DFT results

r²SCAN gives AlV5Ti2 in P4/mmm, #123 a volume per atom of 15.3 Å³/atom.

r²SCAN+U gives Mn3CaNa2Si6O18 in P1, #1 a calculated minimum vertical gap between the valence and conduction bands of 0.74 eV.

r²SCAN+D4 predicts that the (101) surface of S in Pnnm has an E_surf of 0.10 J/m2.

r²SCAN+U predicts that In8Fe3MnCu4O20 in Pmm2, #25 has a spin-spiral stabilization energy relative to the most stable collinear configuration of 4.6 meV per magnetic atom and an angular deviation δθ from collinearity for the nearest twisted spin pair in the magnetic spiral of 75 °.

r²SCAN gives a (31-2)-oriented Au2PdV2 surface in C2/m, #12 an E_surf of 1.77 J/m2.

r²SCAN gives Ag2Ti3Ge3 in Cmcm, #63 a volume per atom of 16.9 Å³/atom.

r²SCAN+rVV10 predicts that Au2SbI in P21/m has a volume per atom of 28.5 Å³/atom.

r²SCAN predicts that Nb2V4O9 in P-3c1 has a bulk modulus of 185 GPa.

r²SCAN+U+rVV10 gives VLaF7 in P-1, #2 a ΔEf of -3.66 eV/atom.

r²SCAN predicts that Cs2KCr3H12 in R-3m has a ΔEf of -0.17 eV/atom.

r²SCAN gives BaIn2RuO6 in R3 a theoretical density of 7.05 g/cm^3, a ΔE vs. competing phases of 57 meV per atom, an E_coh per atom of 4.91 eV/atom and a D(EF) of 0.10 per eV per atom.

r²SCAN gives Fe8ScTb2PrSi4C4 in C2/c, #15 a theoretical density of 6.74 g/cm^3, a ΔE vs. competing phases of 34 meV per atom and a D(EF) of 0.34 per eV per atom.